When CsRbCo₂O₅ (R3, #146) is calculated with DFT (r2SCAN), the density is 3.63 g/cm³ and the cohesive energy is 4.13 eV/atom.
We ran DFT (PBEsol) on Ba₂LaTaO₆ (Fm3̄m, #225) and found that its formation energy is -3.14 eV per atom.
When orthorhombic lanthanum indate is calculated with DFT (r2SCAN), the density is 7.12 g/cm³, the energy above competing phases is -31 meV/atom and the cohesive energy is 5.77 eV/atom.
We ran DFT (r2SCAN) on La₃Cu₄Pb₄ (Immm, #71) and found that its calculated band gap is 0.00 eV.
We ran DFT (PBE) on Nb2SiB (R-3m) and found that its magnetic moment is 0.00 μB per atom.
We ran DFT (r2SCAN) on Li₇DyS₅ (P2/m, #10) and found that its formation energy is -1.68 eV per atom.
We ran DFT (PBE) on NaErCl4 (P2/c) and found that its shear modulus is 8.4 GPa and its Young's modulus is 22 GPa.
When Mn₅Co₂Ga (Pmn2₁, #31) is calculated with DFT (r2SCAN), the magnetic moment is 0.00 μB per atom.
We ran PBEsol, harmonic on SnMo6S8 (R-3) and found that its lowest optical phonon at Γ (negative if imaginary) by PBEsol is 29 cm⁻¹, its highest phonon at Γ without the LO shift by PBEsol is 440 cm⁻¹, its lowest phonon among the waves that double the cell (negative if imaginary) by PBEsol is 22 cm⁻¹, its most imaginary phonon (negative, or 0 if there is none) by PBEsol is 0 cm⁻¹, its top of the phonon spectrum by PBEsol is 440 cm⁻¹ and its mean phonon frequency by PBEsol is 235 cm⁻¹.
We ran DFT (r2SCAN) on Ra₉Pr₄W₁₁O₄₈ (P1, #1) and found that its volume is 17.0 Å³ per atom.
We ran DFT (r2SCAN) on RuBeGe (Pnma, #62) and found that its volume is 12.5 Å³ per atom.
When ZrNiRu₂B₂ (Cmmm, #65) is calculated with r2SCAN, from the elastic constants, the longitudinal sound speed of a polycrystal is 6.99 km/s, the shear sound speed of a polycrystal is 3.83 km/s and the Debye temperature from the elastic constants is 558 K.
We ran HSE06 with spin-orbit coupling on Cs₂NaAcI₆ (R3̄, #148) and found that its excess of the least direct gap over the band gap by HSE06 with spin-orbit coupling is 0.00 eV and its narrowing of HSE06's band gap by spin-orbit coupling is 0.30 eV.
We ran DFT (r2SCAN) on RbMnScF₆ (Ima2, #46) and found that its magnetic moment is 0.00 μB per atom.
We ran DFT (r2SCAN) on fergusonite terbium niobate and found that its density is 7.04 g/cm³ and its energy above competing phases is -116 meV/atom.
When RbSbAsF₇ (P2₁, #4) is calculated with r2SCAN+D3, the formation energy is -2.55 eV per atom.
When AlBN₂ (I4̄2d, #122) is calculated with DFT (r2SCAN), the formation energy is -1.23 eV per atom.
When WMn₂B₂ (I4/m, #87) is calculated with DFT (r2SCAN), the volume is 10.0 Å³ per atom.
We ran r2SCAN+rVV10 on Bi₂Te₃ (bismuth(III) telluride) (C2/m, #12) and found that its density is 7.68 g/cm³, its energy above competing phases is 66 meV/atom and its cohesive energy is 2.72 eV/atom. Experimentally, Bi2Te3 (R-3m) has a density of 7.7 g/cm³ (300 K) and a cohesive energy of 2.34 eV per atom (heats of formation).
When BaHgSnTe4 (I-4) is calculated with DFT (r2SCAN), the magnetic moment is 0.00 μB per atom.
When KAlGeO₄ (P6₃, #173) is calculated with DFT (r2SCAN), the magnetic moment is 0.00 μB per atom.
We ran DFT (r2SCAN) on Pd₅Tl₂Bi (P4/mmm, #123) and found that its magnetic moment is 0.00 μB per atom.
We ran r2SCAN+rVV10 on CsSb₂S₄ (P1̄, #2) and found that its formation energy is -0.65 eV per atom.
We ran r2SCAN+U on La₂Ga₂VO₇Br (P4bm, #100) and found that its density is 5.49 g/cm³ and its energy above competing phases is 209 meV/atom.